Simulation summary

formula & symmetry & theory & remark & average electron effective mass [m₀] \\
\hline
cubic RbK₂P & Fm3̄m, no. 225 & LDA & - & 0.15 \\
Ag2AlInO4 & C2/m & r2SCAN & - & 0.39 \\
monoclinic Cs₂ZrBr₅Cl & Cm, no. 8 & PBEsol & - & 1.74 \\
MgGa2TeSe3 & P1 & rev-vdW-DF2 & - & 0.17 \\
triclinic K₂Al₂SeS₃ & P1, no. 1 & WC & - & 0.35 \\
tetragonal Ba₂IrH₅ & I4mm, no. 107 & N12-SX & doubtful & 0.82 \\
orthorhombic Li₂TiSe₃ & Imm2, no. 44 & PBEsol & doubtful & 1.73 \\
NaIrS2 & P3m1 & PBEsol+SOC & - & 0.39 \\
cubic SrMgTi₂O₆ & Fm3̄m, no. 225 & WC & - & 0.56 \\
orthorhombic InB₄N₅ & Imm2, no. 44 & MS2 & - & 0.50 \\
monoclinic BaOCl & C2/m, no. 12 & r²SCAN+rVV10 & doubtful & 1.19 \\
tetragonal Al₄NP₃ & P4̄m2, no. 115 & PBEsol+D3 & - & 0.24 \\
rhombohedral BaLaNO & R3m, no. 160 & LDA & - & 0.74 \\
orthorhombic Rb₂Na₂HfTe₄ & C222, no. 21 & MS0 & - & 1.21 \\
monoclinic ordered ZnS₀.₂₅Te₀.₇₅ & Cm, no. 8 & r2SCAN & - & 0.15 \\
AgAuAlGaSe4 & I-4 & r²SCAN+rVV10 & - & 0.09 \\
Mg2VN3 & C2/c & r2SCAN & - & 1.05 \\
orthorhombic YSc₆AlN₈ & Cmmm, no. 65 & BEEF-vdW & doubtful: the gap is so narrow that the bands may be inverted & 0.22 \\
monoclinic Cs₃KAuI₂Cl & Pm, no. 6 & r²SCAN+D4 & - & 0.68 \\
BaHgF4 & P4/mmm & LDA & - & 0.48 \\
orthorhombic Li₂SiSSe₂ & Imm2, no. 44 & PBEsol & - & 0.44 \\
tetragonal B₄PAsSb₂ & I4̄2m, no. 121 & TM & - & 0.31 \\
orthorhombic Ca₂MgVO₄ & Cmmm, no. 65 & PBEsol & not the ground state; doubtful & 0.89 \\
triclinic RbScC₂S₄O₂ & P1̄, no. 2 & PBEsol & - & 0.97 \\